DFT results

| Compound | Symmetry | Case | Method | Result |
|---|---|---|---|---|
| FeN | F-43m | - | r²SCAN | volumetric mass density 5.31 g/cc; E_hull (compound itself excluded from the hull) -114 meV/atom; cohesive energy (E_coh) 4.88 eV atom⁻¹ |
| Ta6Co16Ge7 | Fm-3m | (110) surface plane | r²SCAN | surface energy 2.17 J/m2 |
| ZnBe2Se3 | Cc | - | r2SCAN+rVV10 | atomic volume 18.7 Å³/atom |
| SbO(PO4) | C2/c | - | r2SCAN, of the electrons alone, at long wavelengths | linear birefringence 0.058; refractive index 1.749 |
| Al2TeS2 | I41md | - | Boltzmann equation in r2SCAN+rVV10 | off-diagonal share of the lattice thermal conductivity at 300 K from r2SCAN Boltzmann transport 1.86 %; κL anisotropy (max/min) at 300 K from the r²SCAN phonon BTE 1.08; r2SCAN BTE phonon thermal conductivity κph in the direction of poorest heat conduction at 300 K 5.25 W m⁻¹ K⁻¹; mean ratio of phonon line width to phonon frequency at 300 K (DFT-BTE, r2SCAN) 0.94 %; direction-averaged lattice contribution to the thermal conductivity at 300 K from Boltzmann transport theory at the r2SCAN level 5.38 W m⁻¹ K⁻¹ |
| Ti8C3N4 | I4/mmm | spin-orbit: if heavy | r²SCAN | phonon-limited resistivity at 300 K along the most conductive direction (r2SCAN, with any spin-orbit correction) 22.79 micro-ohm cm; r2SCAN electrical resistivity anisotropy ratio (max/min, including any SOC correction) 1.02; phonon-limited electrical resistivity at 77 K from the Ziman formula 1.13 micro-ohm cm; (1/ρ)(dρ/dT) of the phonon-limited resistivity at 300 K in r2SCAN with any SOC correction 0.492 % per K; Drude relaxation time at 300 K (r2SCAN, with any spin-orbit correction) 16.8 fs; ħω_p (r2SCAN, incl. any SOC correction) 3.56 eV |
| Ta3Ir5 | Cmmm | - | r2SCAN+rVV10 | magnetization M 0.00 μ_B/atom |
| Gd2AsO5 | P-1 | - | r²SCAN | computed band-gap energy 3.27 eV |
| MgMoN2 | P63/mmc | - | r²SCAN | static dielectric constant 15.2 |
| LaCoN3 | C2/m | - | r²SCAN | κL along a at 300 K (BTE, r2SCAN) 4.00 W m⁻¹ K⁻¹; κph(300 K) parallel to b from the Peierls–Boltzmann equation at the r²SCAN level 2.29 W m⁻¹ K⁻¹; r2SCAN BTE lattice thermal conductivity along c at 300 K 2.49 W m⁻¹ K⁻¹; cutoff MFP giving half of the total lattice thermal conductivity at 300 K by the BTE with the r2SCAN meta-GGA 24.1 nm; average LTC at 300 K excluding isotope scattering, from r2SCAN Boltzmann transport calculations 2.93 W m⁻¹ K⁻¹; four-phonon contribution to the total scattering rate of heat-carrying phonons at 300 K (BTE, r2SCAN) 24.0 % |
| Lu2CdS4 thiospinel | - | - | a calculation of effective masses (r2SCAN on HSE06's structure, without spin-orbit coupling) | vertical energy spacing from the valence band edge to the next band below 0.00 eV |
| chalcopyrite CdSnP2 | - | - | AMSET without the carriers' screening of phonons (r2SCAN's bands fitted to HSE06's, with spin-orbit coupling) | polar optical phonon (POP) fraction of intrinsic hole scattering at 900 K 87 %; thermoelectric power factor (PF) anisotropy ratio, best/worst axis, with hole doping optimized for the best axis (AMSET, T = 900 K) 1.0; p-type PF_max (AMSET, best axis, 900 K) 53.1 μW/(cm K²); AMSET electrical conductivity at 900 K for a hole concentration of 10¹⁹ cm⁻³ 51 S/cm; AMSET carrier mobility at a p-type doping level of 10¹⁹ cm⁻³ and T = 900 K 32 cm² V⁻¹ s⁻¹ |
| CuCdGaS3 | Cm | - | r2SCAN's bands fitted to HSE06's (with spin-orbit coupling) | E_CBM − E_VBM of the bands used (HSE06+SOC) 1.41 eV |
| Cu2MgSiTe4 | I-4 | - | HSE06 | computed band-gap energy 1.53 eV |
| Ag2HgSiTe4 | I-4 | - | HSE06 | computed min. direct gap 1.17 eV; computed electronic band gap Eg with SOC included 0.90 eV |
| Ag2HgSiSe2S2 | C2 | - | r2SCAN+rVV10 | shear modulus of elasticity 12 GPa; Young's modulus 34 GPa |